TiNb3S6 (Cmc21) | PBEsol | magnetization M 0.07 μB per atom
MgAlSb (P4/nmm) | r²SCAN+rVV10 | theoretical density 4.32 g/cm3 | signed distance to the hull of all other phases (positive above) 308 meV atom⁻¹ | E_coh per atom 2.80 eV atom⁻¹ | electronic density of states at the Fermi level N(EF) 0.33 per eV per atom
Pa2Ti2Sn4O13 (P1) | HSE06 | calculated Eg^dir 2.45 eV
Mg2MnVO4 (P2/m) | r²SCAN+U | formation energy -2.54 eV atom⁻¹
PbTcO3 (R-3c) | r2SCAN | average volume per atom 12.6 Å^3/atom
MgSi2P2S2 (Fdd2) | diffusion Monte Carlo on cohesion (with LDA's fixed nodes, against r²SCAN) | diffusion Monte Carlo correction to the cohesive energy -0.01 eV atom⁻¹
γ-Ge3N4 (Fd-3m) | r2SCAN | theoretical density 6.56 g/cm3 | E_coh per atom 4.46 eV atom⁻¹; vs expt.: density = 6.57 g/cm³ (γ, spinel)
Na2SnIrO6 (P21/c) | HSE06 | calculated Eg^dir 1.58 eV